Calculated properties

We ran r2SCAN on Hf3ZrN4 [Pmm2] and found that its electron-phonon coupling parameter is 0.423 and its 300 K electron mean free path is 8.029 nm. We ran PBEsol on cubic MgScAg2 [Fm-3m, #225] (in the MgScCu2 lattice) and found that its electron-phonon coupling parameter is 0.272 and its 300 K electron mean free path is 9.498 nm. When HfZrSi2 [Amm2] is calculated with r2SCAN, the electron-phonon coupling parameter is 0.170 and the 300 K electron mean free path is 19.45 nm. When TiNb2Sb [Ama2] is calculated with r2SCAN (remark: doubtful), the electron-phonon coupling parameter is 1.095 and the 300 K electron mean free path is 1.162 nm.